DFT results

r²SCAN + SOC predicts that holes in MgBeS2 [Cm, #8] has a Seebeck coefficient at 300 K (doping 1e+18 per cm³) of 571 μV/K, a Seebeck coefficient at 300 K (doping 1e+19 per cm³) of 374 μV/K, a Seebeck coefficient at 300 K (doping 1e+20 per cm³) of 189 μV/K and a Seebeck coefficient at 300 K (doping 1e+21 per cm³) of 64 μV/K.